Simulation summary

[B3LYP-D4/C-PCM] second transition state in the aqueous cleavage of the Si-B bond of SiF3-BH3⁻ (a cluster model of boron-doped silicon) by OH⁻, 3 further explicit waters, etchant at 1 mol/L, associative path; at this point: H transfer (remark: continuum solvation is poor at so high a charge): Si–B(leaving group) distance = 2.052 Å, absolute value of the imaginary frequency = 1393 cm⁻¹